Simulation summary

formula & symmetry & case & functional & remark & result & experiment \\
\hline
WMoO6 & - & sheet, -0.8% biaxial strain in its plane & HSE12s & doubtful & electron affinity 6.8 eV & - \\
rhombohedral Sc4PdCu2Ga & R-3m & ε_biax = +1% in the (11-20) plane, all other strains zero & DFT (r2SCAN) & - & near-Fermi-level density of states (DOS, window half-width ≈ 0.2 eV) 0.678 states/eV per atom; energy difference ΔE with respect to the unstrained lattice 2.288 meV per atom; mean in-plane stress σ∥ (positive = tensile) 2.190 GPa & - \\
orthorhombic La2Cu2AlInGa4 & Pmm2 & at the lattice parameters of La2Au2AlInGa4 & hybrid DFT (HSE06) & - & near-Fermi-level density of states (DOS, window half-width ≈ 0.2 eV) 0.248 states/eV per atom & - \\
Ba6Zn2AgIn3 & Immm & - & optB88-vdW & - & near-Fermi-level density of states (DOS, window half-width ≈ 0.4 eV) 0.793 states/eV per atom & - \\
rhombohedral HfZrTi2N4 & R3m & - & DFT (r2SCAN) & - & near-Fermi-level density of states (DOS, window half-width ≈ 0.2 eV) 0.336 states/eV per atom & - \\
Ni2P & I4/mcm & - & DFT (r2SCAN) & - & lattice parameter a 5.035 angstrom; ρ 7.145 g/cc; mean nearest-neighbour distance 2.277 angstrom & Ni2P (P-62m): density = 7.33 g/cm³ (300 K) \\
monoclinic VZnCd2Ga3 & C2/m & - & DFT-PBEsol & - & formation energy per atom 0.0 eV per atom & - \\
orthorhombic Nd2Cu2Cd & Immm & - & DFT (r2SCAN) & - & net spin moment 1.5 μ_B/atom & - \\